Simulation summary

Ag1 Au3 Ca4 [I4/mmm, No. 139] / r2SCAN / mean Ca Bader volume: 14.0 Å³ / mean Ag Bader volume: 30.9 Å³ / mean Au Bader volume: 34.3 Å³
Mg1 Pt4 Si3 Sr2 [P-4m2, No. 115] / r2SCAN / mean Sr Bader volume: 17.1 Å³ / mean Mg Bader volume: 5.9 Å³ / mean Pt Bader volume: 26.5 Å³ / mean Si Bader volume: 14.4 Å³
In1 Mg1 Zn2 [P4/mmm, No. 123] / r2SCAN / mean Mg Bader volume: 6.4 Å³ / mean Zn Bader volume: 20.6 Å³ / mean In Bader volume: 25.7 Å³
Mg3Cu8In [P3m1] / r2SCAN / mean Mg Bader volume: 6.0 Å³ / mean Cu Bader volume: 16.4 Å³ / mean In Bader volume: 20.3 Å³